Calculated properties

| crystal | case | theory | remark | activation energy from the adsorbed reactant [eV] |
|---|---|---|---|---|
| reaction Ru(CH2CHCHCH2)(PhEt)* → Ru(CH2CHCHCH2)* + PhEt* on Ru(0001) precovered with 10.1 H per nm² | 1.59 nm² cell, PhEt: ethylbenzene | r2SCAN+rVV10//rev-vdW-DF2 | the same calculation in rev-vdW-DF2 missed its lab check on clean surfaces' barriers; an adsorbate's ring lies on the surface, and has nearly left its metal; the search may have missed a lower arrangement of the layer | 0.20 |